| Crystal | Symmetry | Case | Functional | Remark | Result |
|---|---|---|---|---|---|
| amorphous phase of In-Ga-Zn-O with 10:1:1 cation stoichiometry | - | O atom (neighbours In at 2.11 Å (which has 5 O), In at 2.18 Å (5 O), In at 2.19 Å (5 O), In at 2.25 Å (6 O)), quenched, defect-free, sample ID 7, 1 eV broadening applied, energy calibrant: measured ZnO peak | r2SCAN with a full core hole | such values missed their lab check; a learned potential made the glass | O K-edge XANES onset energy at σ = 0.25 Mb 531.38 eV; E<sub>centroid</sub> (O K-edge XAS, 528–548 eV) 538.46 eV; O K-edge XAS peak position (1st of 3 peaks) 532.9 eV; photon energy of O K-edge absorption peak 2 of 3 538.2 eV; O K-edge absorption peak energy (3rd of 3 peaks) 539.7 eV |
| amorphous oxide of Ga and Zn in the atomic ratio 1:1 | - | O atom (of a hydroxyl; neighbours Ga at 1.88 Å (which has 5 O), Zn at 2.12 Å (4 O); H at 0.970 Å; 0.97 Å from the defect) at interstitial H (charge +1; as a hydroxyl; nearest metals Ga at 2.4 Å, Zn at 2.7 Å, Ga at 2.8 Å, Zn at 2.8 Å and Ga at 3.4 Å) | LAK ΔSCF on r2SCAN geometries | a learned potential made the glass; without the cell's charged background, about 0.2 eV higher per unit of positive charge | O 1s core-level binding energy shift relative to the O average in the defect-free film 1.83 eV |
| dimerized Si<sub>0.5</sub>Ge<sub>0.5</sub>(100)-2×1 with one H adsorbed at each end of every dimer | - | reaction Si-H* + SiCl4 → Si-SiCl3* + HCl (ligand exchange on a hydrogen-ended surface), periodic surface cell, 1.22 nm² | ωB97M-V//r2SCAN+rVV10 with a CCSD(T) cluster correction | not checked against measurements; one random arrangement of the alloy | barrier height referenced to the adsorbed state 2.19 eV; transition-state energy relative to the separated reactants 1.81 eV; reverse activation energy from the adsorbed products 1.62 eV; effective energy barrier including the desorption step (largest climb from any state to any later state) 2.19 eV |
| the reaction CH3CH(C)NCHCNC(CH)CH2* → CH3CH(C)NCHCNCCH2* + CH* on Ni(111) | - | - | optB88-vdW//rev-vdW-DF2 | the same calculation in rev-vdW-DF2 missed its lab check | forward activation barrier from the adsorbed reactant 0.44 eV |
| amorphous In-Zn oxide (In:Zn = 1:2) | - | Zn atom (neighbours O at 1.95, 1.98 and 2.04 Å; H at 1.67 Å; nearest metal Zn at 2.71 Å; 1.67 Å from the defect) at an O vacancy holding one H (charge -1; as H on metal; the missing O was bonded to 4 Zn; nearest metals Zn at 1.6 Å, Zn at 1.6 Å, Zn at 1.8 Å, Zn at 2.1 Å and Zn at 3.3 Å) | r2SCAN meta-GGA | not checked against measurements; a learned potential made the glass; it may ionize in a larger cell; metals trap two of the electrons, and in HSE06 such forms are almost never as stable as charge +1; without the cell's charged background, about 0.2 eV higher per unit of positive charge; with the core hole its sign may differ | initial-state chemical shift of the Zn 1s binding energy from its mean in the defect-free film 0.56 eV; initial-state chemical shift of the Zn 1s XPS binding energy from the same atom's defect-free value 0.65 eV |
| the reaction WOCl4* → WOCl3* + Cl* on Si-terminated tetragonal WSi2(112) precovered with 3.2 N(CH3)2 per nm² | - | 1.24 nm² cell | r2SCAN+rVV10//rev-vdW-DF2 | the same calculation in rev-vdW-DF2 missed its lab check on clean surfaces' barriers; the layer rearranges into a higher form than its reference, and a lower one may exist; any barrier to entering the layer is left out | E<sub>TS</sub> − E(gas-phase reactant) -1.42 eV |
| hydroxylated bixbyite In2O3(111), with 3.4 bridging OH per nm² | - | C atom (in C2H6In; bonded to 3 H and In; C-In 2.17 Å) of the adsorbed product of the step O-H* + InMe3 → O-InMe2* + CH4, coverage 0.56 per nm² | HSE06 ΔSCF on r2SCAN+rVV10 geometries | not checked against measurements; the product may have lower forms | C 1s CLS (ref.: C bonded to 3 H and In in InMe3 gas) -1.00 eV |
| non-crystalline HfO<sub>2</sub> on top of a single WSe<sub>2</sub> monolayer | - | W atom (bonded to 1 H at 1.86 Å and 5 Se at 2.50 to 2.53 Å; bonded to the added H; 3.1 Å into the monolayer WSe2 from the other interface) at a Se vacancy with added 2 H (charge -1; spin moment 1 μB; 2.0 Å into the monolayer WSe2 from the interface) in a stack | HSE06 on HSE06+D3(BJ) geometries | one small model of the interface | ground-state IAO charge of W 0.33 e |
| (La, Na) co-doped SrHfO<sub>3</sub> perovskite (1 La and 1 Na on Sr sites per 8 f.u.) | - | lowest-energy config. found, stress = 0, SG Pm, pseudocubic a ≤ b ≤ c, single domain, 0 K, const. strain | DFT (PBEsol) | the same calculation in r2SCAN+rVV10 missed its lab check | isotropic average of the static dielectric tensor 30.0; ε<sub>s</sub> along a 29.8; zero-frequency dielectric constant for E ∥ b 30.2; static dielectric tensor component ε<sub>cc</sub> 29.9 |
| bare Ta(110) | - | ordered monolayer of the thiol C6H5F9S (R-SH → RS* + ½ H2, R = 1H,1H,2H,2H-perfluorohexyl) | r2SCAN+rVV10 on rev-vdW-DF2 geometries | this kind of calculation missed its lab check | surface density that minimises the energy per adsorbed molecule (2.61, 3.26 and 3.72 compared) 3.26 molecules/nm² |
| 4H-silicon carbide | - | yttrium replacing silicon, quasi-cubic Si site, spin moment 1 μB in charge state 0 and 0 μB in charge state -1 | r2SCAN meta-GGA | such energies were too low in their lab check | vertical PL energy, conduction band electron captured by the defect at q = 0 1.70 eV; vertical photoionisation energy for electron release from charge state -1 2.35 eV; vertical emission energy for radiative hole capture at charge state -1 0.25 eV; vertical optical ionization energy, hole to the valence band, initial charge state 0 0.91 eV |
| hydroxylated rutile SnO<sub>2</sub>(110) with 4.7 on-top OH and 4.7 bridging OH per square nanometre | - | reaction O-H* + SnH4 → O-SnH3* + H2 (first ligand exchange), periodic surface cell, 1.29 nm² | transition-state theory on ωB97M-V//r2SCAN+rVV10 | r2SCAN+rVV10 missed its lab check on barriers; sensitive to the slab's thickness | log rate (base 10, s⁻¹ per free site) with the gas at 1 Torr as the initial state, at 100 °C -9.8; log rate (base 10, s⁻¹ per free site) with the gas at 1 Torr as the initial state, at 200 °C -7.3; log rate (base 10, s⁻¹ per free site) with the gas at 1 Torr as the initial state, at 300 °C -5.6; log rate (base 10, s⁻¹ per free site) with the gas at 1 Torr as the initial state, at 400 °C -4.4; log10 of the rate constant in s⁻¹ from the adsorbed state at 100 °C -3.6; log10 of the rate constant in s⁻¹ from the adsorbed state at 200 °C -0.3 |
| F on O's site in amorphous Ga-Zn oxide (Ga:Zn = 2:1) | - | - | HSE06 (relaxed in HSE06) | a learned potential made the glass; not checked against measurements | std. dev. of ΔE<sub>r</sub> among sites (O vacancy filling, reactant ½F<sub>2</sub>, charge state 0 to +1, Fermi level at the CB minimum) 0.41 eV; std. dev. of ΔE<sub>r</sub> among sites (O vacancy filling, reactant ½F<sub>2</sub>, charge state +2 to +1, Fermi level at the CB minimum) 0.47 eV |
| amorphous phase of In-Ga-Zn-O with 3:2:1 cation stoichiometry | - | O atom (bonded to 1 In, 1 Ga and 1 Zn; 3.23 Å from the defect) at interstitial H (charge -1; as a hydroxyl; nearest metals Ga at 2.3 Å, Ga at 2.6 Å, Zn at 2.6 Å, Ga at 2.7 Å and In at 2.9 Å) | LAK on r2SCAN geometries | such values missed their lab check; a learned potential made the glass; it may ionize in a larger cell; metals trap two of the electrons, and in HSE06 such forms are almost never as stable as charge +1 | NQCC C_Q for ¹⁷O -3.72 MHz |
| Zr monomer on Hf(0001) | - | - | r2SCAN+rVV10 | this method missed its lab check on metal adatoms; the slab's magnetism may be an artefact | adsorption energy referenced to the isolated gas-phase atom (negative if bound) -4.936 eV |
| bare bixbyite Y2O3(111) | - | C atom (in CH3O; bonded to 3 H and O) of reacted MeOH (split into CH3O (on Y) and H (on O)), coverage 0.52 per nm² | r2SCAN ΔSCF on r2SCAN+rVV10 geometries | its lab check passed, but had no case like this; other products may be lower | E<sub>B</sub>(C 1s) (adsorbate-free surface E<sub>vac</sub> = 0, calibrated to one experimental line) 291.29 eV |
| Ge4SeS3 | P-1 | C on Ge's site, an ordered alloy, on the 2i site with 2 S + 1 Se neighbours at a mean 2.47 Å | HSE06 hybrid DFT | - | shortest C–S separation, defect charge -1 1.71 Å; displacement of C from the lattice site in charge state -1 1.49 Å; shortest C–S separation, defect charge -2 1.72 Å; displacement of C from the lattice site in charge state -2 1.35 Å |
| bimolecular gas-phase exchange InF<sub>3</sub> + SiH<sub>2</sub>Cl<sub>2</sub> → InHF<sub>2</sub> + SiHCl<sub>2</sub>F | - | - | ωB97M-V//ωB97X-D3(BJ) | not checked against measurements | enthalpy of reaction at 298 K -131.5 kJ/mol; Gibbs free energy change for the reaction at 100 °C and 1 bar -134.4 kJ/mol; Gibbs free energy change for the reaction at 200 °C and 1 bar -135.5 kJ/mol; Gibbs free energy change for the reaction at 300 °C and 1 bar -136.7 kJ/mol; Gibbs free energy change for the reaction at 400 °C and 1 bar -138.0 kJ/mol |
| dititanium nitride | P4<sub>2</sub>/mnm, No. 136 | yttrium diffusion via vacancies, Ti-substitutional, in a pair with V_Ti, rich limits at Δμ<sub>i</sub> = 0 or zero vacancy formation energy, whichever is reached first, without other compounds | r2SCAN meta-GGA | this method missed its lab check; diffusion in real samples may be far faster | diffusion activation energy at the equilibrium vacancy concentration under Ti-rich conditions 5.96 eV; diffusion activation energy at the equilibrium vacancy concentration under N-rich conditions 3.76 eV |
| α-quartz germanium dioxide | P3<sub>1</sub>21, No. 152 | pair made of fluorine replacing oxygen and hafnium replacing germanium, charge 0, spin 1/2, about C1 symmetry, nucleus: Hf with 3 O at 1.90 to 1.93 Å and 1 F at 1.97 Å, part of the defect, 3.17 Å from the atom with the most spin | r2SCAN on HSE06 geometries | this charge is never the stable one | N↑ − N↓ in the atom's Voronoi cell 0.045 electrons |
| gas-phase formation of Ti(CH<sub>3</sub>)(OOH)Cl<sub>2</sub> and HCl from Ti(CH<sub>3</sub>)Cl<sub>3</sub> and H<sub>2</sub>O<sub>2</sub> by protonolysis | - | - | PW6B95-D3(BJ)//ωB97X-D3(BJ) | the same calculation in ωB97M-V missed its lab check on transition metals' reaction enthalpies | enthalpy of reaction at 298 K 1.5 kJ/mol |
| near-interface trivalent silicon (two Si back bonds, one O back bond), HfO<sub>2</sub> on Si(001) | - | 0.4 Å into the Si from interface 1, the upper (001) face of Si against HfO2, total charge 0, reaction: Si• + H2O → Si-OH + H | r2SCAN+rVV10 | one path at one site in one model; the released atom ends up bonded, not free; HSE06 and r2SCAN have different tops; not checked against measurements | forward reaction barrier 1.30 eV; barrier height for the reverse reaction 1.62 eV |
| beryllium oxide | P6<sub>3</sub>mc, No. 186 | wurtzite, (0001)[1-100] shear, all other stress components relaxed | RPBE | the same calculation in r2SCAN missed its lab check | theoretical shear strength at the first true-stress peak 25.1 GPa |
| the transition state of the gas-phase protolysis BBr3 + H2O2 → BBr2OOH + HBr | - | singlet path | ωB97X-D3(BJ) | - | length of the forming H–Br bond 1.64 Å; Mayer bond index for the forming H-Br bond 0.58 |